We ran HSE on Zr2GaB (R-3m, No. 166) and found that its ΘD (elastic) is 387.7 K. When Nb3Co4Ge4 (Immm, No. 71) (at the lattice parameters of Hf3Co4Ge4) is calculated with GGA-PBEsol, the ΘD (elastic) is 422.7 K. When ScZr5 (Cm, No. 8) is calculated with GGA-PBEsol, the ΘD (elastic) is 314.0 K. When TlHF2 (R-3m, No. 166) is calculated with N12, the ΘD (elastic) is 113.5 K. When CuMnO2 (P-1, No. 2) is calculated with r²SCAN, the ΘD (elastic) is 421.4 K. When TiW5 (C2/m, No. 12) is calculated with GGA-PBEsol, the ΘD (elastic) is 364.9 K. When In5GaSb6 (C222, No. 21) is calculated with PET-MAD-S 1.6 (machine-learned potential), the ΘD (elastic) is 202.7 K. When In2Al4PSb5 (Cm, No. 8) is calculated with MACE-MPA-0 (machine-learned potential), the ΘD (elastic) is 244.9 K. We ran GGA-PBEsol on Lu2ZnGe2 (Immm, No. 71) (at the lattice parameters of Lu2ZnSi2) and found that its ΘD (elastic) is 317.2 K. We ran GGA-PBEsol on Mg2NaAlTe4 (I-42m, No. 121) and found that its ΘD (elastic) is 158.1 K. We ran PET-OMat-S (machine-learned potential) on CoAg4Ni3 (Pm, No. 6) and found that its ΘD (elastic) is 263.9 K. We ran r²SCAN on ScZrFeGe2 (C2/m) and found that its ΘD (elastic) is 451.8 K. When SbIr7 (Fm-3m, No. 225) is calculated with SevenNet-0 (machine-learned potential), the ΘD (elastic) is 218.3 K. When NaIn4I5 (R-3m, No. 166) is calculated with HSE, the ΘD (elastic) is 111.7 K. We ran GGA-PBEsol on V5Pb (Cmmm, No. 65) and found that its ΘD (elastic) is 390.6 K. When GaAlBSb3 (Cm, No. 8) is calculated with GGA-PBEsol, the ΘD (elastic) is 308.9 K. We ran GGA-PBEsol on ScGa3Al2N6 (C222, No. 21) and found that its ΘD (elastic) is 622.4 K. We ran r²SCAN on NbCo2Al (P4/mmm, No. 123) and found that its ΘD (elastic) is 515.4 K. We ran GGA-PBEsol on VB4 (Immm, No. 71) and found that its ΘD (elastic) is 1282 K. We ran GGA-PBEsol on Rb2Ag2HfSe4 (C222, No. 21) and found that its ΘD (elastic) is 161.0 K. We ran HSE on MgNa2SnS4 (I-4, No. 82) (at the lattice parameters of MgNa2SnSe4) (remark: doubtful: it relaxed to a cell whose proportions differ from the given one's by over 8%) and found that its ΘD (elastic) is 245.3 K. When Ag2AuGa4 (C2/m, No. 12) is calculated with r²SCAN, the ΘD (elastic) is 183.1 K. We ran GGA-PBEsol on Ni3Sb2 (Ibam, No. 72) and found that its ΘD (elastic) is 248.8 K. When Cs3RbOBr2 (Immm, No. 71) is calculated with GGA-PBEsol, the ΘD (elastic) is 114.5 K.